Calculated properties

At the r2SCAN level, SrCu9Au4 in I4/mcm shows a formation energy of -0.10 eV/atom. According to Meep, on r2SCAN with the gap of HSE06, hexagonal barium hafnium sulfide (BaHfS3) in P63/mmc has a wire-grid extinction ratio at 248 nm of 30.9 dB and a wire-grid transmittance at 248 nm of 46 %. At the r2SCAN level, the (01-14) surface of Sc5O4 in P-3m1 shows a surface energy of 1.18 J/m2. According to r2SCAN, tetragonal iron palladium (FePd) in I41/amd has a calculated band gap of 0.00 eV. At the r2SCAN level, the orthorhombic MgHf3B8 (012) surface in Pmmm shows a surface energy of 2.93 J/m2. According to r2SCAN, tetragonal BeAl2CSe2 in I-4m2 has a density of 3.87 g/cm³, an energy above competing phases of 52 meV/atom and a cohesive energy of 4.58 eV/atom. At the PBEsol level, monoclinic KTlSc3Te6 in C2 shows a bulk modulus of 28 GPa. According to r2SCAN, orthorhombic MnPd2 in Pnma has a formation energy of -0.45 eV/atom.